We ran DFT-r2SCAN on CaIr2GeSi [I4mm] and found that its free-carrier plasma energy without interband screening is 4.41 eV, its unscreened plasma energy (minimum over polarisation directions) is 4.02 eV, its lowest plasmon excitation energy is 16.60 eV, its absorptance averaged over the solar spectrum in the opaque limit is 50 %, its VLT (10 nm film) is 30 % and its width of the hyperbolic region is 0.00 eV.

When K2NiF4-type Sr2CoO4 is calculated with DFT-HSE06, the computed spin-resolved band gap (one channel) is 2.36 eV.